Computed values

Q: What does PET-MAD-S 1.6 (machine-learned potential) give for Pb4SSe2Te [F222]?
A: The cell volume per atom is 30.4 Å³/atom.

Task: estimate the LDA result for CsV2S2O [P4/mmm].
Answer: N(E) within ~0.4 eV of EF 0.450 states/eV per atom and max. atomic spin moment ms 1.522 Bohr magnetons

Q: What does SCAN give for BaWPO6 [P312] (remark: doubtful: it includes the strain energy of another functional's geometry)?
A: The E_f is -2.47 eV per atom.

Q: What does r²SCAN give for the Ir-Co-Ni-Ga compound IrCo2NiGa4 [R-3m]?
A: The E_f is -0.31 eV per atom.

Q: What does rMGGAC give for C2H6Zn [P21/c] (remark: doubtful)?
A: The hole eff. mass (directional harmonic avg.) is 2.724 m_0.

Q: What does PET-OMAD-S (machine-learned potential) give for Zr2CuAsP [P3m1] (at 10 GPa)?
A: The cell volume per atom is 15.7 Å³/atom.

Task: estimate the vdW-DF-cx result for MoO2 (molybdenum oxide) [R3m].
Answer: bulk modulus 102 GPa

Q: What does r²SCAN give for the Sr-Li-Ag compound SrLi2Ag [Cmcm]?
A: The volumetric mass density is 3.290 g cm⁻³, the mean NN distance is 2.915 Å, the lattice parameter a is 4.424 Å, the lattice constant b is 11.43 Å, the cell parameter along the c axis is 8.360 Å and the mean distance d_avg of the 6 nearest atoms from the Ag site is 2.812 Å.

Q: What does HSE06 give for Hf5Mn4Cu [P4/mmm] (+2.4% uniaxial strain along [110], other dimensions held)?
A: The magnetic moment per atom is 0.49 μB per atom.

Q: What does PBEsol+DMFT give for Ti2Co4CuRh [P4/mmm] (at 10 GPa)?
A: The maximum dynamically screened moment of a d shell in the paramagnetic state is 0.298 Bohr magnetons, the maximum instantaneous local moment of a d shell is 1.621 Bohr magnetons and the m*/m_band is 1.497.

Task: estimate the HSE06+D3(BJ) result for triclinic tetrathiafulvalene (C6H4S4) (pressurized to 2 GPa) (remark: doubtful: the cell isn't fully relaxed; without LO-TO splitting).
Answer: ω_max(Γ) 3271 cm-1

Q: What does SevenNet-l3i5 (machine-learned potential) give for the Pt-Al compound PtAl [R-3m] (remark: doubtful: it includes the strain energy of another functional's geometry)?
A: The E_f is -0.82 eV per atom.
In the lab, PtAl (P213) shows a formation enthalpy of -47.95 kcal/mol, or -1.04 eV/atom (298 K).

Task: estimate the PET-MAD-S 1.6 (machine-learned potential) result for the Pt-Li-Ag compound Pt5LiAg2 [I4/mmm] ((001)-plane biaxial strain: -3%).
Answer: elastic strain energy 18.97 meV per atom and average of the two in-plane principal stresses (tension taken as positive) -7.260 GPa

Q: What does r²SCAN give for PdAs2O6 [P-31m] (+0.5% biaxial strain in the (10-10) plane)?
A: The cell volume per atom is 10.6 Å³/atom.

Task: estimate the HSE06 result for MgZn3Hg2Te6 (magnesium zinc mercury telluride) [C2] ((001)-plane biaxial strain: -0.8%).
Answer: distance from Hg to its farthest first-shell neighbor 2.828 Å and (001) out-of-plane strain 0.960 %

Task: estimate the MACE-MPA-0 (machine-learned potential) result for Sr2CuGe (strontium copper germanide) [R3m].
Answer: elastic stiffness constant C44 6.31 GPa, polycrystalline Poisson's ratio ν (Hill average) 0.268, isotropic aggregate VP 3.233 km/s, speed of sound (shear waves, polycrystal) 1.820 km/s and θD from the mean sound velocity 187.7 K